* S-for-Al substitution at the CSL interface of IrAl(110) and WC-type TaN(0001) (Ta-terminated), one solute atom per 1.14 nm², matched at 9:16 surface cells, rotated by 5.9°, TaN strained by -0.4% and -4.2%: RPBE (remark: not checked against measurements; an idealized interface, with no sites tried inside the TaN) energy change on moving the solute from a substitutional site in bulk IrAl to the most stable segregation site -1.77 eV